First-principles data

formula; case; theory; remark; result
reaction Ru(PhEt)(chd)* → Ru(cyclo[CH2CHCHCHCHCH])(PhEt)* + H* on Ru(0001) precovered with 7.5 O per nm²; 1.59 nm² cell, PhEt: ethylbenzene, chd: 1,3-cyclohexadiene; optB88-vdW//rev-vdW-DF2; the same calculation in rev-vdW-DF2 missed its lab check on clean surfaces' barriers; "barrier height from the adsorbed reactant to the transition state 0.22 eV; coverage-induced shift of the transition-state energy from its clean-surface value, both relative to the gas phase -0.46 eV"
CHCCHCHC* fragmentation step giving CCHCHC* + CH* on an W(110) slab; -; optB88-vdW//rev-vdW-DF2; the same calculation in rev-vdW-DF2 missed its lab check; barrier height from the adsorbed reactant to the transition state 0.95 eV
reaction cyclo[CH2CH2CHCHCH]* → CpH* + H* on Si/Ti-terminated C54-TiSi2(131) (axes a < b < c); -; optB88-vdW//rev-vdW-DF2; the same calculation in rev-vdW-DF2 missed its lab check; barrier height from the adsorbed reactant to the transition state 0.51 eV
elementary step SiH₂F₂* + * → SiH₂F* + F* on Mo₃Si(110) with Si termination; -; r²SCAN+rVV10//rev-vdW-DF2; the same calculation in rev-vdW-DF2 missed its lab check; "barrier height from the adsorbed reactant to the transition state 0.73 eV; Ea,app (from the gas-phase reactant) -0.92 eV"
elementary step CHOH* + * → HCO* + H* on NiSi₂(111) with Si termination; -; RPBE//rev-vdW-DF2; -; barrier height from the adsorbed reactant to the transition state 0.40 eV
Si₂Cl₆(ads) → 2 SiCl₃(ads) on NbSi₂(101̄2) with Si termination; -; rev-vdW-DF2; "this method missed its lab check; the path may rise further; only an estimate, as no saddle converged"; "barrier height from the adsorbed reactant to the transition state 0.30 eV; Ea,app (from the gas-phase reactant) -0.22 eV"
elementary step CH₃NH* + * → CH₃N* + H* on Al₃Ta(110) with Al termination; -; RPBE//rev-vdW-DF2; -; barrier height from the adsorbed reactant to the transition state 1.44 eV
IrH(CO)* fragmentation step giving IrH* + CO* on an Ir(111) slab; -; r²SCAN+rVV10//rev-vdW-DF2; the same calculation in rev-vdW-DF2 missed its lab check; barrier height from the adsorbed reactant to the transition state 0.39 eV
elementary step Ta(CH₃O)₃(NH₃)* → Ta(CH₃O)₃(NH₂)* + H* on the N-terminated (101̄1) surface of ε-phase TaN; -; optB88-vdW//rev-vdW-DF2; the same calculation in rev-vdW-DF2 missed its lab check; barrier height from the adsorbed reactant to the transition state 0.44 eV
reaction cyclo[CH2CHCHCHCHCH]* → C6H6* + H* on Si-terminated hexagonal MoSi2(10-11); -; optB88-vdW//rev-vdW-DF2; the same calculation in rev-vdW-DF2 missed its lab check; barrier height from the adsorbed reactant to the transition state 0.87 eV
loss of a C atom from CH₂CC* to the Al-terminated Al₃Ti(110) surface, leaving CH₂C* + C*; -; rev-vdW-DF2; "this method missed its lab check; the saddle has no imaginary mode on a rigid slab"; barrier height from the adsorbed reactant to the transition state 1.05 eV
Mo(CH₃)Cl₄* fragmentation step giving MoCl₄* + CH₃* on an Mo(321) slab; -; RPBE//rev-vdW-DF2; only an estimate, as no saddle converged; barrier height from the adsorbed reactant to the transition state 0.59 eV
the reaction SiH3SiH2SiH2* → SiH3SiH2* + SiH2* on Si-terminated IrSi(011) (axes b < a < c); -; r²SCAN+rVV10//rev-vdW-DF2; "the same calculation in rev-vdW-DF2 missed its lab check; an adsorbate has partly split; a lower path, on which other bonds change too, may exist"; barrier height from the adsorbed reactant to the transition state 0.87 eV
elementary step CH₃N* + * → CH₃* + N* on RuAl(100) with Al termination; -; optB88-vdW//rev-vdW-DF2; the same calculation in rev-vdW-DF2 missed its lab check; barrier height from the adsorbed reactant to the transition state 1.76 eV
reaction Al(iPr-amd)(CH3)2* → Al(iPr-amd)(CH3)* + CH3* on Cu(111); iPr-amd: N,N'-diisopropylacetamidinate; r²SCAN+rVV10//rev-vdW-DF2; the same calculation in rev-vdW-DF2 missed its lab check; "barrier height from the adsorbed reactant to the transition state 0.56 eV; Ea,app (from the gas-phase reactant) -0.67 eV"
reaction Al(acac)* → Al* + acac* on Al/Ni-terminated NiAl(110); acac: acetylacetonate; r²SCAN+rVV10//rev-vdW-DF2; the same calculation in rev-vdW-DF2 missed its lab check; barrier height from the adsorbed reactant to the transition state 2.07 eV
the reaction CH3C(CH3)NH* → CH3C(CH3)N* + H* on Co/Si-terminated CoSi(100); -; rev-vdW-DF2; this method missed its lab check; "barrier height from the adsorbed reactant to the transition state 1.10 eV; Ea,app (from the gas-phase reactant) -0.64 eV"
elementary step PF₂* + * → PF* + F* on CoSi₂(111) with Si termination; -; rev-vdW-DF2; this method missed its lab check; barrier height from the adsorbed reactant to the transition state 0.57 eV
reaction Ta(N(CH3)2)2* → Ta(CH3NCH2)(N(CH3)2)* + H* on Si-terminated TaSi2(10-12); -; rev-vdW-DF2; "this method missed its lab check; the barrier may be too low, as DFT didn't follow the whole path"; barrier height from the adsorbed reactant to the transition state 1.19 eV
elementary step AlH(CH₃)₂* → Al(CH₃)₂* + H* on the Al-terminated (001) surface of θ-phase CuAl₂ at a preadsorbed Cu coverage of 21.9 nm⁻²; supercell area of 1.46 nm²; RPBE//rev-vdW-DF2; "the surface itself rearranges; the layer rearranges into a lower form than its reference; it may split as it lands; the layer has a lower arrangement that the search missed; the barrier may be too high, as the path starts above the reactants' lowest state; counts from the reactant's rearranged layer; the layer is metastable; the top lies below the separated reactants or products"; barrier height from the adsorbed reactant to the transition state 0.86 eV
CH₃CH* → CH₃* + CH* on Si-terminated PtSi(011) (lattice parameters b < a < c); -; r²SCAN+rVV10//rev-vdW-DF2; the same calculation in rev-vdW-DF2 missed its lab check; barrier height from the adsorbed reactant to the transition state 2.36 eV
CH₂CNC* fragmentation step giving CH₂C* + CN* on an Co(0001) slab; -; r²SCAN+rVV10//rev-vdW-DF2; the same calculation in rev-vdW-DF2 missed its lab check; barrier height from the adsorbed reactant to the transition state 0.19 eV
fragmentation of surface-bound CH₃NH₂ into CH₃ and NH₂ adsorbates on ZrSi₂(021) (Si as the terminating layer, unit cell edges c < a < b); -; r²SCAN+rVV10//rev-vdW-DF2; the same calculation in rev-vdW-DF2 missed its lab check; "barrier height from the adsorbed reactant to the transition state 1.35 eV; Ea,app (from the gas-phase reactant) 0.22 eV"
CH₃C(C)OH* → CH₂C(C)OH* + H* on Rh(211); -; optB88-vdW//rev-vdW-DF2; the same calculation in rev-vdW-DF2 missed its lab check; barrier height from the adsorbed reactant to the transition state 0.42 eV
reaction Mo((CH3)3CN)2(NH3)* → Mo((CH3)3CN)(NH3)* + (CH3)3CN* on Mo/N-terminated β-Mo2N(001); -; r²SCAN+rVV10//rev-vdW-DF2; "the same calculation in rev-vdW-DF2 missed its lab check; the program warned about an electronic state"; barrier height from the adsorbed reactant to the transition state 1.42 eV
HfI₃* dissociation to HfI₂* + I* over Si-terminated HfSi(210) (lattice constants b < c < a); -; r²SCAN+rVV10//rev-vdW-DF2; "the same calculation in rev-vdW-DF2 missed its lab check; the top lies below the separated reactants or products"; barrier height from the adsorbed reactant to the transition state 0.59 eV
scission of PF₃* into PF₂* and F* on Si-terminated MnP-type RhSi(011) (cell axes ordered b < a < c); -; rev-vdW-DF2; this method missed its lab check; "barrier height from the adsorbed reactant to the transition state 0.46 eV; Ea,app (from the gas-phase reactant) -0.71 eV"
surface reaction CH₃CCH_ads → CH₃CC_ads + H_ads on RhAl(110), Al/Rh termination; -; r²SCAN+rVV10//rev-vdW-DF2; the same calculation in rev-vdW-DF2 missed its lab check; "barrier height from the adsorbed reactant to the transition state 1.42 eV; Ea,app (from the gas-phase reactant) -1.17 eV"
dissociation of adsorbed SiCl₂F into adsorbed SiClF and an adsorbed Cl atom on Ni-terminated δ-Ni₂Si(100) (axes b < a < c); -; rev-vdW-DF2; "this method missed its lab check; only an estimate, as no saddle converged"; barrier height from the adsorbed reactant to the transition state 0.27 eV
the reaction cyclo[CCHCHCHCH]* → CHCHCHCHC* on Ni(111); -; r²SCAN+rVV10//rev-vdW-DF2; the same calculation in rev-vdW-DF2 missed its lab check; barrier height from the adsorbed reactant to the transition state 0.61 eV
surface scission of the Ni–CH₃N(CH₂)CH₂CH₂N(CH₃)CH₃ bond, Ni(CH₃N(CH₂)CH₂CH₂N(CH₃)CH₃)* → Ni* + CH₃N(CH₂)CH₂CH₂N(CH₃)CH₃*, on NiSi(111) with mixed Ni/Si termination; -; rev-vdW-DF2; "this method missed its lab check; the surface itself rearranges"; barrier height from the adsorbed reactant to the transition state 0.84 eV
reaction AlCpI* → Al(Cp)* + I* on Al/Sc-terminated Al3Sc(111); -; optB88-vdW//rev-vdW-DF2; the same calculation in rev-vdW-DF2 missed its lab check; barrier height from the adsorbed reactant to the transition state 0.02 eV